Simulation summary

- aqueous-phase oxidation of the Ge-Ge bond of GeH<sub>2</sub>(OH)-GeH<sub>3</sub> (Ge cluster model) by H<sub>2</sub>O<sub>2</sub> + HCl, multi-step oxidation pathway, 3 extra explicit waters, 1 mol L⁻¹ pre-associated etchant: ωB97M-V/SMD//B3LYP-D4 (remark: this method missed its lab check; no saddle was found, so a constrained structure stands in for it) ΔE‡_el (separated reactants → TS1, Ge-O bond formation) -23.2 kJ mol⁻¹
- the aqueous oxidation of the Si-Si bond of SiH2(NH2)-SiH3 (a cluster model of silicon-rich nitride) by peracetic acid, 3 further explicit waters, etchant at 1 mol/L, multistep oxidation: ωB97M-V/SMD//B3LYP-D4 (remark: this method missed its lab check; no saddle was found, so a constrained structure stands in for it) ΔE‡_el (separated reactants → TS1, Si-O bond formation) -33.8 kJ mol⁻¹
- aqueous-phase oxidation of Ge(SiH<sub>3</sub>)(OH)F-SiH<sub>3</sub> (a cluster representing SiGe) at the Ge-Si bond by the HO<sub>2</sub>⁻ ion, with 3 extra water molecules treated explicitly, 1 mol L⁻¹ etchant, oxidation via a multistep mechanism: ωB97M-V/SMD//B3LYP-D4 (remark: this method missed its lab check; no saddle was found, so a constrained structure stands in for it) ΔE‡_el (separated reactants → TS1, Si-O bond formation) -45.2 kJ mol⁻¹, ΔE(TS2, Ge–Si cleavage) relative to separated reactants -60.5 kJ mol⁻¹
- cleavage of the In–O bond by HF in water for the In(OH)<sub>2</sub>(H<sub>2</sub>O)-OIn(OH)<sub>2</sub>(H<sub>2</sub>O) cluster model of In<sub>2</sub>O<sub>3</sub>, 3 additional explicit water molecules, 1 M etchant, pathway in which the metal first binds the incoming group: ωB97M-V/SMD//B3LYP-D4 (remark: this method missed its lab check; includes the metal's uptake of water; the metal may hold too few waters; forms with a further bridge, which can be much lower, were left out) ΔE‡_el (separated reactants → TS1, In-F bond formation) -117.1 kJ mol⁻¹, ΔE(TS2, In–O cleavage) relative to separated reactants -116.3 kJ mol⁻¹
- hydrolytic cleavage of the silicon–carbon bond of the low-k organosilicate model compound Si(OH)<sub>3</sub>-CH<sub>3</sub> by H<sub>3</sub>O⁺ in aqueous acid, dissociative route in 1 M etchant with 4 extra explicit solvent waters: ωB97M-V/SMD//B3LYP-D4 (remark: this method missed its lab check; a structure keeps a stray imaginary mode; probably too high, as the hydronium must stay beside the bond) electronic energy of the first transition state relative to the separated reactants (Si-C breaks and H transfer) 120.1 kJ/mol
- the aqueous cleavage of the Si-H bond of Si(SiH3)F2-H (a cluster model of silicon) by acid hydrolysis with H3O⁺, 3 further explicit waters, etchant at 1 mol/L, associative path: ωB97M-V/SMD//B3LYP-D4 (remark: this method missed its lab check; no saddle was found, so a constrained structure stands in for it; probably too high, as the hydronium must stay beside the bond) ΔE‡_el (separated reactants → TS1, Si-O bond formation) -3.0 kJ mol⁻¹
- aqueous-phase Si–O bond scission by H<sub>3</sub>PO<sub>4</sub> + H<sub>3</sub>O⁺ in the SiO<sub>2</sub> model cluster Si(OSiH<sub>3</sub>)(OH)<sub>2</sub>-OSiH<sub>3</sub>, 3 additional explicit water molecules, 1 M preassociated etchant, associative pathway: ωB97M-V/SMD//B3LYP-D4 (remark: this method missed its lab check) ΔE‡_el (separated reactants → TS1, Si-O bond formation) -19.5 kJ mol⁻¹, E<sub>el</sub>(INT1, adduct) − E<sub>el</sub>(separated reactants) -26.2 kJ mol⁻¹, ΔE(TS2, H transfer) relative to separated reactants -15.2 kJ mol⁻¹, E<sub>elec</sub> rel. to isolated reactants (2nd intermediate, adduct) -18.7 kJ mol⁻¹, electronic energy of the third saddle point (Si-O breaking) relative to the separated-reactant limit -11.4 kJ mol⁻¹